DFT results

* gas-phase reaction [MoF5]2 → 2 MoF5: a collision-limit estimate on ωB97M(2)//PBE0-D3(BJ) (remark: not checked against measurements; a ground state's spin is unsure) upper limit of log10 k∞ (k∞ in s⁻¹) at 200 °C 6.1, upper limit of log10 k∞ (k∞ in s⁻¹) at 300 °C 8.5, upper limit of log10 k∞ (k∞ in s⁻¹) at 400 °C 10.1
* gas-phase reaction TiCl3(acac) → TiCl2(acac) + Cl, acac: acetylacetonato: a collision-limit estimate on r2SCAN-D4//PBE0-D3(BJ) (remark: not checked against measurements) upper limit of log10 k∞ (k∞ in s⁻¹) at 200 °C -17.8, upper limit of log10 k∞ (k∞ in s⁻¹) at 300 °C -11.7, upper limit of log10 k∞ (k∞ in s⁻¹) at 400 °C -7.5
* the gas-phase reaction SnH3(iPr) → SnH3 + iPr: a collision-limit estimate on ωB97M-V//PBE0-D3(BJ) (remark: not checked against measurements) upper limit of log10 k∞ (k∞ in s⁻¹) at 200 °C -9.0, upper limit of log10 k∞ (k∞ in s⁻¹) at 300 °C -4.2, upper limit of log10 k∞ (k∞ in s⁻¹) at 400 °C -0.8
* the gas-phase reaction ScPh3 → ScPh2 + Ph: a collision-limit estimate on CCSD(T)//PBE0-D3(BJ) (remark: not checked against measurements) upper limit of log10 k∞ (k∞ in s⁻¹) at 200 °C -20.1, upper limit of log10 k∞ (k∞ in s⁻¹) at 300 °C -13.1, upper limit of log10 k∞ (k∞ in s⁻¹) at 400 °C -8.2
* gas-phase reaction ZnMe(CF3) → ZnMe + CF3: a collision-limit estimate on ωB97M-V//PBE0-D3(BJ) (remark: not checked against measurements) upper limit of log10 k∞ (k∞ in s⁻¹) at 200 °C -16.9, upper limit of log10 k∞ (k∞ in s⁻¹) at 300 °C -10.8, upper limit of log10 k∞ (k∞ in s⁻¹) at 400 °C -6.5
* gas-phase reaction AlMe2(NEtMe) → AlMe2 + NEtMe: a collision-limit estimate on CCSD(T)//PBE0-D3(BJ) (remark: not checked against measurements) upper limit of log10 k∞ (k∞ in s⁻¹) at 200 °C -24.7, upper limit of log10 k∞ (k∞ in s⁻¹) at 300 °C -17.0, upper limit of log10 k∞ (k∞ in s⁻¹) at 400 °C -11.6
* the gas-phase reaction Se(nPr)Cl → SeCl + nPr: a collision-limit estimate on ωB97M-V//PBE0-D3(BJ) (remark: not checked against measurements) upper limit of log10 k∞ (k∞ in s⁻¹) at 200 °C -9.5, upper limit of log10 k∞ (k∞ in s⁻¹) at 300 °C -4.5, upper limit of log10 k∞ (k∞ in s⁻¹) at 400 °C -1.1
* gas-phase reaction GeMeF3 → GeMeF2 + F: a collision-limit estimate on ωB97M-V//PBE0-D3(BJ) (remark: not checked against measurements) upper limit of log10 k∞ (k∞ in s⁻¹) at 200 °C -40.9, upper limit of log10 k∞ (k∞ in s⁻¹) at 300 °C -30.7, upper limit of log10 k∞ (k∞ in s⁻¹) at 400 °C -23.5
* gas-phase reaction Cu(hfac)(C2Me2) → Cu(hfac) + butyne, C2Me2: 2-butyne, butyne: 2-butyne, hfac: hexafluoroacetylacetonato: a collision-limit estimate on ωB97M(2)//PBE0-D3(BJ) (remark: not checked against measurements) upper limit of log10 k∞ (k∞ in s⁻¹) at 200 °C -1.7, upper limit of log10 k∞ (k∞ in s⁻¹) at 300 °C 1.9, upper limit of log10 k∞ (k∞ in s⁻¹) at 400 °C 4.4
* gas-phase reaction Zn(OH) → Zn + OH: a collision-limit estimate on PBE0-D3(BJ) (remark: not checked against measurements) upper limit of log10 k∞ (k∞ in s⁻¹) at 200 °C -4.8, upper limit of log10 k∞ (k∞ in s⁻¹) at 300 °C -1.4, upper limit of log10 k∞ (k∞ in s⁻¹) at 400 °C 1.0
* the gas-phase reaction BMe3(PMe3) → BMe3 + PMe3: a collision-limit estimate on ωB97M(2)//PBE0-D3(BJ) (remark: not checked against measurements; at the collision or kT/h limit) upper limit of log10 k∞ (k∞ in s⁻¹) at 400 °C 13.1
* the gas-phase reaction PI2 → PI + I: a collision-limit estimate on PBE0-D3(BJ) (remark: not checked against measurements) upper limit of log10 k∞ (k∞ in s⁻¹) at 200 °C -7.0, upper limit of log10 k∞ (k∞ in s⁻¹) at 300 °C -3.1, upper limit of log10 k∞ (k∞ in s⁻¹) at 400 °C -0.3